delta-Pd2Al3(11-20) surface, film 4.2 angstroms in thickness
functional: MACE-MPA-0 (machine-learned potential)
specific surface energy: 1.18 J m-2

cubic La2RuPd(110) surface (No. 225), film 12.6 angstroms in thickness
functional: HSE
remark: doubtful: it includes the strain energy of another functional's geometry
specific surface energy: 0.87 J m-2